DFT results

gamma-TiCu (space group P4/nmm), +1.2% biaxial strain in the (100) plane | r²SCAN (remark: without LO-TO splitting) | highest phonon wavenumber at q = 0 (without LO–TO splitting): 307 cm-1
Bi2 S1 Sb1 (space group R-3m, no. 166) | optB88-vdW (remark: without LO-TO splitting) | highest phonon wavenumber at q = 0 (without LO–TO splitting): 162 cm-1
Mg1 P1 Rb1 (space group P4/nmm, no. 129) | PBEsol (remark: without LO-TO splitting) | highest phonon wavenumber at q = 0 (without LO–TO splitting): 333 cm-1
Se3 Sn1 (space group P4/mmm, no. 123) | LDA (remark: without LO-TO splitting) | highest phonon wavenumber at q = 0 (without LO–TO splitting): 181 cm-1